DFT results

| Compound | Space group | Case | Functional | Remark | E_surf [J m⁻²] |
|---|---|---|---|---|---|
| RhAsP | P21/c, no. 14 | (1 0 0) face, t_film = 10.9 Å | SCAN+rVV10 | doubtful: it includes the strain energy of another functional's geometry | 1.3 |
| Ba3Na3AsSb2 | P-62m, no. 189 | (10-10) face, t_film = 21.6 Å | revTPSS | doubtful: it includes the strain energy of another functional's geometry | 0.6 |
| Mo2C | Pnnm, no. 58 | (0 1 0) face, t_film = 7.8 Å | GGA-PBEsol | - | 3.4 |
| Rb2MnHgCl6 | Fm-3m | (100) surface, 10.8 Å film | MACE-MPA-0 (machine-learned potential) | not the ground state | 0.1 |
| VTlCs2Se4 | I-42m, no. 121 | (1 0 0) face, t_film = 4.2 Å | MACE-MPA-0 (machine-learned potential) | - | 0.2 |
| FeIrCo4 | Pmmm | (110) surface, 8.2 Å film | SevenNet-l3i5 (machine-learned potential) | not the ground state | 2.1 |
| Cu4Ni4Pt | I4/mmm, no. 139 | (1 0 0) face, t_film = 15.2 Å | r²SCAN | doubtful: the reference from which the result counts may be unsound | 2.1 |
| Rb3Mn2Br7 | I4/mmm | (001) surface, 13.6 Å film | r2SCAN+rVV10 | not the ground state | 0.1 |
| AlAuTi | P-6m2, no. 187 | (11-20) face, t_film = 10.9 Å | r2SCAN+SOC | doubtful: it includes the strain energy of another functional's geometry | 1.8 |
| SnPb4SSe4 | R3m, no. 160 | (11-20) face, t_film = 8.5 Å | HSE | - | 0.2 |
| ZrMgSb | P4/nmm, no. 129 | (0 0 1) face, t_film = 14.7 Å | HSE | doubtful: it includes the strain energy of another functional's geometry | 0.6 |
| Al2Y6O | Fm-3m, no. 225 | (1 1 1) face, t_film = 5.5 Å | r²SCAN | - | 1.1 |